Simulation summary

- Sc2Pb (space group P63/mmc): MACE-MPA-0 (machine-learned potential) energy of formation -0.36 eV per atom
- monoclinic Cr2Ta2C3 (space group #12): optB86b-vdW (remark: doubtful: it includes the strain energy of another functional's geometry) energy of formation -0.46 eV per atom
- MgTiCuIn (space group P4mm): LAK energy of formation -0.08 eV per atom
- TiW3 (space group Cmcm): PET-OMat-S (machine-learned potential) energy of formation -0.04 eV per atom
- Al4SeS3Cl4 (space group P3m1): PET-OMAD-S+D3(BJ) (machine-learned potential) energy of formation -1.28 eV per atom
- triclinic HfNb3PdIn (space group #1): HSE energy of formation -0.24 eV per atom
- orthorhombic Ca3SrO4 (space group #65): vdW-DF-cx (remark: doubtful: it includes the strain energy of another functional's geometry) energy of formation -3.23 eV per atom
- Ti3Cu2NiGaAl2 (space group Amm2): HSE energy of formation -0.41 eV per atom